First-principles data

r2SCAN run on KMoO3 in Pm-3m finished: density = 5.06 g/cm³, energy above competing phases = -1 meV/atom, cohesive energy = 5.23 eV/atom, states at Fermi level = 0.21 per eV per atom
r2SCAN run on Fe3Se5S in Pmn21 finished: bulk modulus = 129 GPa